DFT results

Task: estimate the GGA-PBEsol result for the (111) facet of L12 PtCu₃ (4.3 Å film) (remark: doubtful: it includes the strain energy of another functional's geometry).
Answer: surface energy γ 1.8 J/m²

Q: What does rev-vdW-DF2 give for a nanosheet of ordered MnPS₁.₅Te₁.₅ [Cm, no. 8] (1 layer) (remark: doubtful)?
A: The E_vac − EF is 5.1 eV.

Task: estimate the GGA-PBEsol result for Ca₃Ag₃P₂As [P6̄2m, no. 189].
Answer: lattice parameter a 6.981 Å, c-axis lattice parameter 4.191 Å, volumetric mass density 5.451 g/cm^3, average distance from each atom to its closest neighbor 2.740 Å and average distance d_avg from P to the 9 nearest atoms 2.853 Å

Task: estimate the PET-OMAD-S (machine-learned potential) result for BeCd₄Se₂Te₃ [Cm, no. 8].
Answer: Hill shear modulus 16.91 GPa, E_VRH 45.25 GPa, Poisson's ratio νH in the Hill approximation 0.338, speed of sound (longitudinal, polycrystalline) 3.473 km/s, polycrystalline shear wave velocity 1.718 km/s and θD from elastic constants 186.9 K

Task: estimate the r²SCAN result for neutral Va_La in a sheet of LaTe₃ (32-atom cell).
Answer: E_vac − EF 5.6 eV

Task: estimate the PET-OMat-S (machine-learned potential) result for K₂Sn₂CTe [P3m1, no. 156].
Answer: E_form 0.2 eV per atom

Q: What does GGA-PBEsol give for Sb_Nb in Nb₂CN [P6̄m2, no. 187] (25% Sb)?
A: The electronic density of states near the Fermi level (within about 0.4 eV) is 0.441 states/eV per atom.

Q: What does GGA-PBEsol give for SrCaTiRuO6 [Pmmm]?
A: The computed E_gap is 0.0 eV.

Experiment gives bulk MoB2 (phase not stated) a band gap of 0 eV (a metal, no gap).
Task: estimate the DFT-LDA result for the (112̄0) facet of β-MoB₂ [R3̄m, no. 166] (9.0 Å film).
Answer: computed E_gap 0.0 eV

Task: estimate the GGA-PBE result for N_O (next to 2 Ge and 1 W) in WGe₂SiO₈ [Immm, no. 71] (12.5% N).
Answer: lattice parameter a 5.844 Å, unit-cell edge length b 6.390 Å, c-axis lattice parameter 6.445 Å, avg. dopant–NN distance (3 neighbors) 1.890 Å and relative variation of the volume per atom 0.908 %

When Ta2C (P-3m1) is measured, a = 3.104, c = 4.939 Å (anti-CdI2 type, neutron powder diffraction) and the density is 15 g/cm³.
Q: What does GGA-PBE give for alpha-Ta₂C?
A: The lattice parameter a is 3.123 Å, the c-axis lattice parameter is 4.964 Å, the volumetric mass density is 14.81 g/cm^3, the average distance from each atom to its closest neighbor is 2.198 Å and the shortest interatomic distance is 2.198 Å.

Q: What does PET-OMAD-S (machine-learned potential) give for TiAl₂N₃ [Pmmn, no. 59]?
A: The cell volume per atom is 9 Å³/atom.

Q: What does DFT-LDA give for neutral Va_Sn in alpha-Sn (32-atom cell)?
A: The electronic density of states near the Fermi level (within about 0.4 eV) is 0.327 states/eV per atom.

Task: estimate the PET-MAD-S 1.6 (machine-learned potential) result for Al₆P₂As₃Sb [Cm, no. 8].
Answer: cell volume per atom 23 Å³/atom

Task: estimate the GGA-PBEsol result for neutral Va_Ga in wurtzite GaN (36-atom cell, Ga-rich).
Answer: E_f 7.5 eV

Task: estimate the GGA-PBE result for Cu_Ru in RuAl₂ [I4/mmm, no. 139] (1 in 9).
Answer: lattice parameter a 3.165 Å, c-axis lattice parameter 8.420 Å, avg. dopant–NN distance (14 neighbors) 2.811 Å and relative variation of the volume per atom 0.287 %

Task: estimate the GGA-PBE result for Ga5P3As2 [R3m].
Answer: E_form -0.4 eV per atom

Q: What does HSE06@PBE give for CaMgF4 [I41md]?
A: The computed widest DOS gap near the Fermi level EF is 8.949 eV and the computed HOMO-LUMO energy gap ΔEHL is 8.949 eV.

Experimentally, PbSe (Fm-3m) has an electron affinity of 4.2 eV.
Task: estimate the GGA-PBEsol result for the (110) facet of B1 PbSe (19.8 Å film).
Answer: electron affinity 4.4 eV

Q: What does vdW-DF-cx give for Sn substituting for Ga (site 2 of 2) in ScGa2AlO6 [R3] (1 in 8) (remark: doubtful: it includes the strain energy of another functional's geometry)?
A: The substitutional energy is 3.1 eV.

Task: estimate the GGA-PBE result for C_N (next to 3 In and 1 Sc) in ordered Sc₀.₅In₀.₅N [P3m1, no. 156] (1 in 18).
Answer: computed HOMO-LUMO energy gap ΔEHL 0.277 eV

Task: estimate the DFT-LDA result for ordered Rb₀.₅K₀.₅AlF₄ [Cmmm, no. 65].
Answer: effective mass of electrons 0.51 m0

Q: What does GGA-PBE give for the (110) facet of monoclinic Nb₆C₅ (13.6 Å film)?
A: The surface energy γ is 2.7 J/m².

Q: What does GGA-PBE give for the (100) facet of epsilon-Cu₃Sn [Pmmn, no. 59] (6.4 Å film)?
A: The E_vac − EF is 4.7 eV.